AgHgAsS3 (space group Cc); r2SCAN + SOC; S (undoped, τ ∝ 1/DOS, 900 K): -840 μV K⁻¹
fergusonite NbLuO4 (space group C2/c), negative charge carriers (e⁻); HSE06 + SOC; Seebeck coefficient (1e+18 cm⁻³ doping, 300 K): -681 μV K⁻¹; Seebeck coefficient (1e+19 cm⁻³ doping, 300 K): -483 μV K⁻¹; Seebeck coefficient (1e+20 cm⁻³ doping, 300 K): -291 μV K⁻¹; Seebeck coefficient (1e+21 cm⁻³ doping, 300 K): -135 μV K⁻¹
Zr6O11 (space group Pmm2); DFT (r2SCAN) (remark: signs depend on the cell's orientation); electronic part of the linear electro-optic coefficient r51: 2.64 pm/V; electronic part of the linear electro-optic coefficient r42: -2.42 pm/V; electronic part of the linear electro-optic coefficient r23: -1.75 pm/V; electronic part of the linear electro-optic coefficient r13: 1.99 pm/V; electronic part of the linear electro-optic coefficient r33: 0.16 pm/V
SrFePO4F2 (space group P21/c); r2SCAN+U; average frequency weighted by the Sr partial VDOS: 112 cm^-1; average frequency weighted by the Fe partial VDOS: 269 cm^-1; average frequency weighted by the P partial VDOS: 638 cm^-1; average frequency weighted by the O partial VDOS: 501 cm^-1; average frequency weighted by the F partial VDOS: 299 cm^-1